crystal  symmetry  method  result
Cs2PbBi2  Ibam  r2SCAN+rVV10  V/N 50.1 Å3/atom
Sc$_{2}$PtAu  Fm$\bar{3}$m, No. 225  r2SCAN meta-GGA  spectral bandwidth of optical hyperbolicity 0.00 eV; CIELAB chroma C*$_{ab}$ 31; CIELAB L* 68; a* 14; b* value 28; smallest principal value of ħω_p 6.17 eV
Cs₂NaAlCl₆  Fm3̄m  r2SCAN+rVV10  total magnetic moment per atom 0.00 μB per atom
BaPd$_{3}$Zn$_{2}$  P6/mmm, No. 191  r2SCAN meta-GGA  total magnetic moment per atom 0.00 μB per atom